DFT results

Ta2Ga5 (P4/mbm) by the bands' velocities (r2SCAN, with PBEsol's spin-orbit correction) => unscreened free-carrier plasma energy (r2SCAN meta-GGA, any SOC correction included) 3.33 eV
HfNi4P2 (P42/mnm) by the bands' velocities (r2SCAN, with PBEsol's spin-orbit correction) => unscreened free-carrier plasma energy (r2SCAN meta-GGA, any SOC correction included) 3.33 eV